First-principles data

compound; case; theory; remark; thermodynamic transition level ε(+4/+2) relative to the valence band maximum of amorphous InGaZnO₄ [eV]
C_O point defect close to the interface of amorphous SiO₂ on amorphous InGaZnO₄; 1.7 Å into the a-InGaZnO₄ from interface 1; HISS; "one site in one model; the glass itself may hold the carrier; includes a wider rearrangement of the stack; an unsure charge correction; the same calculation in HSE06 missed its lab check"; 3.49